We ran r²SCAN on a Si dangling bond (backed by two Si and one O) with Al in place of the Si near the interface of SiO2 on Si0.75Ge0.25(001) strained to Si (located in Si0.75Ge0.25, interface 2 at a distance of 0.8 Å) (remark: one site in one model; shallow levels aren't counted) and found that its stable charge across the gap of Si0.75Ge0.25 is 0.00 e.